Q: What does r²SCAN+rVV10 give for the added Ga atom (originally bonded to 6 F) carrying 1 I (the surface has 1 F fewer) on (011̄2) GaF₃ with one additional GaF₃ unit (2.01 nm² cell)?
A: The QTAIM charge of the Ga atom is 1.83 e, the outward movement of the Ga atom is 0.12 Å, the shortest bond distance from the Ga atom to the surface is 1.93 Å and the number of remaining Ga–surface bonds is 4.

Task: estimate the ωB97M-V//r²SCAN+rVV10 result for octafluorocyclobutane adsorbed on Si(111), with one Cl on each top Si atom (coverage 0.87 per nm², intact) (remark: not checked against measurements).
Answer: ΔE_ads (negative means binding) -0.28 eV

Q: What does DD-PBE0 on HSE06 geometries give for Ru_{Zr} in monoclinic ZrO₂ (charge 0, spin 1, about C1 symmetry, nucleus: Zr with 7 O at 2.06 to 2.30 Å, 3.34 Å from the atom with the most spin) (remark: hardly checked against measurements for such a metal; the isotropic part lacks core polarization)?
A: The ⁹¹Zr anisotropic hyperfine coupling constant b (A∥ = a + 2b) is -0.75 MHz.

Q: What does PBEsol give for 1/2⟨111⟩ screw dislocation with an F interstitial in cubic Ta (#229) (Burgers vector 1/2⟨111⟩, line along ⟨111⟩, one defect per 8.5 Å of line) (remark: the same calculation in r2SCAN missed its lab check)?
A: The defect–dislocation binding energy, positive for attraction is 0.25 eV.

Q: What does DD-r²SCAN give for the V_{O}–Al_{Hf} pair in m-HfO₂ (on the O site with 3 Hf neighbours at a mean 2.08 Å, net spin 0 μB at charge +1 and 1 μB at charge 0) (remark: such values missed their lab check)?
A: The free-to-bound emission linewidth at 0 K (electron capture in charge state +1) is 0.50 eV.

Q: What does RPBE on r²SCAN geometries give for dissolved Ge in VN (P-6m2) (rich limits set by the pure elements or spontaneous vacancies, ignoring other compounds) (remark: not checked against measurements)?
A: The activation energy for interstitial diffusion at equilibrium under V-rich conditions, referenced to the most stable site is 7.83 eV and the activation energy for interstitial diffusion at equilibrium under N-rich conditions, referenced to the most stable site is 9.34 eV.

Task: estimate the DD-PBE0 on HSE06 geometries result for the Nᵢ–Ga_{Al} pair in wurtzite AlN (#186) (charge +1, spin 1, about Cs symmetry, nucleus: N with 1 N at 1.27 Å, 1 Al at 1.90 Å and 1 Ga at 1.96 Å, part of the defect and with the most spin).
Answer: a_iso(¹⁴N) 10.6 MHz, ¹⁴N dipolar HFCC A_dip (A∥ = A_iso + 2A_dip) 13.1 MHz, CQ(¹⁴N) -1.18 MHz and Voronoi spin population of the atom 0.850 electrons

Q: What does r²SCAN+rVV10 give for the reaction Zn-O-H* + SiH3(NiPr2) → Zn-O-SiH3* + HNiPr2 (next cycle's ligand exchange; following O-H* + ZnMe2 → O-ZnMe* + CH4 and then O-ZnMe* + H2O → O-Zn(OH)* + CH4; the grafted Zn is bonded to one O and one OH of the surface) on OH-terminated α-cristobalite SiO₂(101) with 4.9 OH nm⁻² as single silanols (1.63 nm² cell) (remark: not checked against measurements; the reference surface relaxed to a lower form)?
A: The E_ads before reaction (negative = bound) is -0.80 eV, the energy of the separated products relative to the separated reactants is -0.57 eV, the ΔE (separated reactants → adsorbed products, before desorption) is -1.08 eV and the desorption energy E_des of the gaseous product is 0.51 eV.